| Formula | Method | Result |
|---|---|---|
| CaWO4(001)/Si(110) heterostructure, coincidence cell 4 | r2SCAN+rVV10 with HSE06 band edges | valence band offset of CaWO4 with respect to Si -4.48 eV; conduction band offset of CaWO4 with respect to Si -0.00981 eV |
| LiNbO2(0001)/tetragonal GeO2(101) heterostructure | r2SCAN+rVV10 with HSE06 band edges | valence band offset of LiNbO2 with respect to GeO2 3.41 eV; conduction band offset of LiNbO2 with respect to GeO2 2.02 eV |